Calculated properties

Al4Ga3N3As4 [Imm2]
functional: MACE-MPA-0 (machine-learned potential)
remark: doubtful: it relaxed to a cell whose proportions differ from the given one's by over 8%; without LO-TO splitting
ω_max(Γ): 530 1/cm

W3TaSe8 [P-6m2], +2% uniaxial strain along [11-20]
functional: GFN1-xTB (tight binding)
volume per atom: 19 Å3/atom